PBEsol run on AlTi4SiN2 (#187) (remark: without LO-TO splitting) finished: highest-frequency Γ mode without LO–TO splitting = 613 1/cm
PBEsol run on PbLaSbO6 (#149), external pressure of 20 GPa (remark: without LO-TO splitting) finished: highest-frequency Γ mode without LO–TO splitting = 733 1/cm